DFT results

Within transition-state theory on rev-vdW-DF2//r2SCAN+rVV10, the reaction Mo(PhEt)2 → C16H19Mo* + H* (by C-H scission; Mo(PhEt)2 = bis(ethylbenzene)molybdenum) on clean W(110) (10 Pa gas pressure, 1.13 nm² cell) (remark: this method missed its lab check on sticking probabilities; a lower, reacted state exists; crowded by its periodic images) is found to have a base-10 logarithm of the reverse rate coefficient in s⁻¹ at 250 °C of 4.9.